{"formula": "SrRuO3", "sg": "P4/mbm", "xc": "SCAN", "remark": "doubtful: it includes the strain energy of another functional's geometry", "formation energy from the elements [eV/atom]": -2.12}
{"formula": "ordered Ba0.5Sr0.5TiO3", "sg": "Pm", "case": "+3% uniaxial strain along [100], other dimensions held", "xc": "DFT-HSE06", "calculated band gap [eV]": 3.62, "lab value": "Ba0.5Sr0.5TiO3 (alloy, Pm-3m): optical gap = 3.2 eV (film, spin-coated at 8000 rpm on Si(100), annealed 850 C, reflectance Tauc plot)"}
{"formula": "LiZnNbO4", "sg": "P4122", "case": "+1% biaxial strain in the (100) plane, other dimensions held", "xc": "DFT-PBEsol", "strain energy per atom [meV per atom]": 1.484, "average in-plane stress (tensile positive) [GPa]": 2.675}
{"formula": "InGaAs2", "sg": "P3m1", "case": "-1.6% biaxial strain in the (0001) plane", "xc": "MACE-MPA-0 (machine-learned potential)", "average volume per atom [Å³/atom]": 26.2}
{"formula": "LiCaHGeO4", "sg": "P21", "case": "on the lattice of LiCaHSiO4", "xc": "DFT-PBEsol", "me* [m0]": 0.48}
{"formula": "ordered Ge1.5Si1.5N4", "sg": "P-6", "case": "-0.75% biaxial strain in the (0001) plane", "xc": "DFT-PBE", "calculated Eg (direct) [eV]": 3.152}
{"formula": "PdNiSi2", "sg": "P4mm", "xc": "DFT-r2SCAN", "formation energy from the elements [eV/atom]": -0.39}
{"formula": "CoAg3", "sg": "Pmm2", "case": "+3% uniaxial strain along [100]", "xc": "DFT-PBEsol", "a-axis lattice constant [Å]": 2.811, "cell parameter along the b axis [Å]": 4.556, "length of lattice vector c [Å]": 4.798, "mass per unit volume [g/cc]": 10.34, "average nearest-neighbor distance [Å]": 2.750, "shortest Co–X distance (X in the first shell) [Å]": 2.768}
{"formula": "PdHg2Zn", "sg": "Pmm2", "case": "+1.5% biaxial strain in the (001) plane", "xc": "DFT-PBE", "electronic density of states near the Fermi level (within about 0.2 eV) [states/eV per atom]": 0.343}
{"formula": "BiSb", "sg": "P21/m", "case": "-3% uniaxial strain along [001], other dimensions held", "xc": "PBE+D3", "remark": "doubtful", "strain energy per atom [meV per atom]": 10.33}
{"formula": "InSbTe3", "case": "two-dimensional (2D) nanosheet", "xc": "PBEsol+D3+SOC", "remark": "doubtful", "ionization potential (IP) [eV]": 4.74}
{"formula": "MgAl2S4", "sg": "Fd-3m", "xc": "DFT-r2SCAN", "remark": "without LO-TO splitting", "highest phonon wavenumber at q = 0 (without LO–TO splitting) [1/cm]": 423}
{"formula": "MnFeNi6", "sg": "P4/mmm", "xc": "MACE-MPA-0 (machine-learned potential)", "remark": "without LO-TO splitting", "highest phonon wavenumber at q = 0 (without LO–TO splitting) [1/cm]": 265}
{"formula": "ordered Ta0.2Nb0.8N", "sg": "Amm2", "case": "+1.5% biaxial strain in the (001) plane", "xc": "DFT-PBEsol", "electronic density of states near the Fermi level (within about 0.2 eV) [states/eV per atom]": 0.090, "strain energy per atom [meV per atom]": 10.88, "average in-plane stress (tensile positive) [GPa]": 10.92}
{"formula": "CdZnS2", "sg": "P3m1", "case": "+1% biaxial strain in the (0001) plane, other dimensions held", "xc": "DFT-PBEsol", "remark": "doubtful", "orientationally averaged electronic relative permittivity εr,∞": 6.260, "static refractive index n(0) averaged over directions": 2.502}
{"formula": "WNbCSi", "sg": "R3m", "xc": "DFT (LDA)", "remark": "doubtful: it includes the strain energy of another functional's geometry", "formation energy from the elements [eV/atom]": -0.22}
{"formula": "ordered Ca0.5Sr0.5RuO3", "sg": "Imm2", "xc": "SevenNet-0 (machine-learned potential)", "remark": "without LO-TO splitting", "highest phonon wavenumber at q = 0 (without LO–TO splitting) [1/cm]": 537}
{"formula": "Pb4Sb2O", "sg": "I4/mmm", "xc": "SevenNet-l3i5 (machine-learned potential)", "average volume per atom [Å³/atom]": 29.3}
{"formula": "PrV4In4Al4", "sg": "I4/mmm", "xc": "DFT-PBE", "remark": "4f levels left out", "calculated band gap on the k-point mesh, which may exceed the true gap (0 if below 0.1 eV) [eV]": 0.00}
{"formula": "ZrNbTi2Si4", "sg": "Pmm2", "xc": "BLYP", "electronic density of states near the Fermi level (within about 0.2 eV) [states/eV per atom]": 0.591}
{"formula": "hexagonal BN", "case": "-0.75% uniaxial strain along [1-100]", "xc": "DFT (LDA)", "remark": "doubtful", "direction-averaged hole mass mh (harmonic mean) [m0]": 1.101}
{"formula": "alpha-Si3N4", "case": "-1.6% uniaxial strain along [11-20]", "xc": "DFT-PBE", "strain energy per atom [meV per atom]": 2.953, "uniaxial normal stress (compression negative) [GPa]": -5.397}
{"formula": "Au4InGe", "sg": "P-6m2", "xc": "DFT-PBE", "formation energy from the elements [eV/atom]": 0.00}
{"formula": "NbW2CN2", "sg": "P3m1", "case": "at 2 GPa", "xc": "PET-OMat-S (machine-learned potential)", "average volume per atom [Å³/atom]": 12.7}